Simulation summary

Ga3AlBAs5 (R3m, No. 160), using the Ga3AlBP5 cell parameters by DFT-r2SCAN → bulk modulus 130 GPa